DFT results

At the PBEsol on HSE06 geometries level, Fe on Ga's site next to Ge on Ga's site in β-Ga2O3 (C2/m) (charge 0, spin 2, on the Ga site with 4 O at a mean 1.84 Å and the Ga site with 6 O at a mean 2.00 Å, about C1 symmetry, nucleus: Ge with 4 O at 1.73 to 1.78 Å, part of the defect, 3.32 Å from the atom with the most spin) shows an e²qQ/h of ⁷³Ge of 24.7 MHz and a spin-up minus spin-down electron count in the atom's Voronoi cell of 0.005 electrons.